First-principles data

a free-standing (211) film of 5 cation layers cut from antipolar orthorhombic (Pbca) Hf0.5Zr0.5O2, indexed on a 10.0 × 5.2 × 5.1 Å cell, Hf and Zr in alternate planes, with 4 × (O replaced by NH) on each face per 90 Å² cell
functional: r²SCAN+rVV10
remark: not checked against measurements; sensitive to the arrangement of H
average metal–nitrogen bond distance for N bonded to 4 cations on the side with the higher vacuum level: 2.14 Å
mean QTAIM charge of N coordinated by 4 cations at the surface with the higher vacuum level: -1.66 e
mean bond length of NH with 3 nearest-neighbour cations at the face of higher vacuum energy: 2.29 Å
mean net charge per NH from Bader analysis (bound to 3 cations, higher-vacuum-level face): -1.25 e
mean bond length of NH2 with 2 nearest-neighbour cations at the face of higher vacuum energy: 2.29 Å
mean net charge per NH2 from Bader analysis (bound to 2 cations, higher-vacuum-level face): -0.63 e